Calculations on the point defect Cu_Si in 3C-carborundum (F-43m) (defect conc. 1E20/cm³, zero charge, 3 unpaired e⁻) with HSE06 (partly with r²SCAN force constants) + T-matrix and Boltzmann transport (remark: the same calculation in r2SCAN missed its lab check; leaves out scattering by the defect's spin or reorientation; may not be converged in the phonon mesh; from a small supercell, whose images affect the defect strongly) yield a drop in κ_lat at T = 300 K of 56 % and an excess thermal resistivity at 300 K of 2.3 m K/kW.